First-principles data

We ran r²SCAN+rVV10 on Cs₂S₆Sm₂Zr [C2/m] and found that its hole mass along the b-axis is 0.62 mₑ, its mh* along a is 0.65 mₑ and its out-of-plane hole effective mass (⊥ ab) is 27 mₑ. When C₂CrKO₆ [R3̄] is calculated with r²SCAN+U, the effective mass of holes in the a–b plane is 4.5 mₑ and the mh* along c is 23 mₑ. When AlLaNpO₆ [P3̄1c] is calculated with DFT (r2SCAN), the mh* along c is 27 mₑ. We ran r²SCAN+rVV10 on AlBr₃CuI [P1] and found that its hole eff. mass (3° from [11̄0]) is 2.7 mₑ, its out-of-plane hole effective mass (⊥ ab) is 10 mₑ and its hole eff. mass (4° from [110]) is 17 mₑ. When ordered AuBr₀.₂₅Cl₀.₇₅ [Cmm2] is calculated with r²SCAN+rVV10, the hole mass along the b-axis is 0.54 mₑ, the mh* along a is 0.56 mₑ and the mh* along c is 13 mₑ. We ran r²SCAN+rVV10 on holmium sesquiselenide [Fddd] and found that its hole mass along the b-axis is 0.74 mₑ, its mh* along a is 0.79 mₑ and its mh* along c is 0.90 mₑ. When BaC₂NiO₆ [R3̄m] is calculated with r²SCAN+U, the effective mass of holes in the a–b plane is 1.4 mₑ and the mh* along c is 8.5 mₑ. We ran DFT (r2SCAN) on CuGa₅S₈ [C2] and found that its mh* along a is 0.69 mₑ, its hole mass along the b-axis is 2.6 mₑ and its mh* along c is 4.7 mₑ. When MgCdSeS [P3m1] is calculated with r²SCAN+rVV10, the effective mass of holes in the a–b plane is 1.5 mₑ and the mh* along c is 2.1 mₑ. When vanadium(V) chloride [P1̄] is calculated with r²SCAN+rVV10, the hole eff. mass (3° from [11̄0]) is 2.9 mₑ, the hole eff. mass (4° from [110]) is 3.4 mₑ and the hole mass 3° off the ab-plane normal is 14 mₑ. We ran DFT (r2SCAN) on Ca₂S₄Zr [Pbam] and found that its mh* along c is 0.87 mₑ, its hole mass along the b-axis is 0.87 mₑ and its mh* along a is 1.8 mₑ. When MoO₉Sn₂Sr₃ [C2/m] is calculated with r²SCAN+U, the hole mass along the b-axis is 4.3 mₑ, the hole mass 3° off the bc-plane normal is 9.8 mₑ and the hole effective mass at 3° from the c axis is 43 mₑ.